According to PBE0, trigonal MgCd₃S₂Te₂ in P3m1 has a calculated E_g of 1.75 eV.
At the PBE+D3 level, cubic Cs₃Sb in Fm3̄m (pressurized to 2 GPa) shows an electron band mass of 0.39 mₑ.
According to PET-OMat-S (machine-learned potential), cubic NaPtInPb in F4̄3m has a volume of 21.4 A^3/atom.
At the HSE06@PBE level, orthorhombic AlB₃N₄ in Imm2 shows a calculated E_g of 4.59 eV.
At the SevenNet-0 (machine-learned potential) level, CaYSbS in P4/mmm shows an elastic stiffness constant C44 of 18.18 GPa.
At the PET-OMAD-S+D3(BJ) (machine-learned potential) level, Ge3Si3N8 in Cc (+3% biaxial strain in the (010) plane) shows a ΔE vs. the undeformed cell of 23.61 meV per atom and a half-trace of the in-plane stress tensor (compression negative) of 10.89 GPa.
At the DFT-PBE level, Sr2ZrTiO6 in P4/mmm (remark: doubtful: it includes the strain energy of another functional's geometry) shows a formation energy from the elements of -3.19 eV per atom.
At the LAK level, tetragonal Y₂AgGa in P4/mmm (pressurized to 1.5 GPa) shows a volume of 24.0 A^3/atom.
According to PBE+U+D3(BJ), trigonal MgAu₂SiO₄ in P3̄m1 has a calculated E_g of 0.00 eV.
At the DFT-PBE level, orthorhombic Ru₃IrO₈ in Cmmm (+1% (010) biaxial strain) shows an average DOS within approximately ±0.4 eV of the Fermi level of 0.588 states/eV per atom, a ΔE vs. the undeformed cell of 3.954 meV per atom and a half-trace of the in-plane stress tensor (compression negative) of 6.162 GPa.
At the MACE-MPA-0 (machine-learned potential) level, tetragonal TaTiO₄ in P4̄2₁m (remark: without LO-TO splitting) shows a highest phonon wavenumber at q = 0 (without LO–TO splitting) of 663 cm-1.
According to PET-MAD-S 1.6 (machine-learned potential), β-Sn3N4 in P63/m has a Voigt–Reuss–Hill shear modulus of 33.69 GPa, a VRH Young's modulus of 92.13 GPa, an elastic stiffness constant C11 of 150.4 GPa, an elastic stiffness constant C12 of 106.1 GPa, an elastic stiffness constant C13 of 71.14 GPa and an elastic stiffness constant C33 of 256.0 GPa. Experiment gives Sn3N4 (γ, spinel, Fd-3m) a shear modulus of 64 GPa (nanoindentation).
At the DFT-PBEsol level, a nanosheet of WMoTe₄ shows a calculated minimum vertical band gap of 1.181 eV.
At the PET-OMat-S (machine-learned potential) level, trigonal InAlN₂ in P3m1 (P3m1-ordered, unlike-pair fraction 38%) shows a ΔE relative to the P3m1 ordered structure (25% unlike pairs) of 0.143 meV per atom.
At the DFT-PBE level, tetragonal Al₂PSb in P4̄m2 shows a formation energy from the elements of -0.32 eV per atom.
At the r2SCAN+SOC level, orthorhombic HgBe₃S₂Se₂ in Pmm2 (-1% (010) biaxial strain) shows an electron band mass of 0.30 mₑ.
At the PBEsol+D3 level, orthorhombic AuInSSe in I2₁2₁2₁ (remark: doubtful: it includes the strain energy of another functional's geometry) shows a formation energy from the elements of -0.27 eV per atom.
At the DFT-HSE06 level, a nanosheet of HfVSe₄ shows a calculated E_g of 0.00 eV.
At the SevenNet-l3i5 (machine-learned potential) level, tetragonal HfZrO₄ in P4̄m2 (under uniaxial strain of -1.6% in the [001] direction) shows a ΔE vs. the undeformed cell of 2.261 meV per atom and a uniaxial stress σ (positive in tension) of -3.993 GPa.
According to PBE+rVV10L, CuAu-ordered Ga₂PAs in P4̄m2 has a calculated minimum vertical band gap of 0.881 eV. Experiment gives GaP0.5As0.5 (alloy, F-43m) a smallest direct gap of 2.04 eV (polycrystal, 1e+17 carriers per cm³, 300 K, electroreflectance).
According to rev-vdW-DF2, trigonal W₃MoSe₄Te₄ in P3m1 (-1% (0001) biaxial strain) has a ΔE vs. the undeformed cell of 2.974 meV per atom and a half-trace of the in-plane stress tensor (compression negative) of -1.927 GPa.
At the DFT-PBE level, cubic Tl₃PBr₆ in Fm3̄m shows a calculated E_g of 0.67 eV.
At the PET-OMAD-S (machine-learned potential) level, monoclinic Ta₃Nb₅N₈ in Pm shows a minimum optical phonon frequency ω_min at the Γ point (imaginary modes negative) of 148.5 cm-1.
According to MACE-MPA-0 (machine-learned potential), rhombohedral MgBe₄Au₃ in R3 has a minimum optical phonon frequency ω_min at the Γ point (imaginary modes negative) of 64.04 cm-1.